HSE06 run on Ag3YSe3 (#162) finished: formation energy = -0.9 eV per atom
r2SCAN run on NiAg2O2 (#12) finished: formation energy = -0.6 eV per atom